Calculated properties

DFT-r2SCAN gives substitutionally disordered FCC Ag0.917Cu0.083 a mean Bader charge of Ag of -0.01 e and a mean Bader charge of Cu of 0.11 e.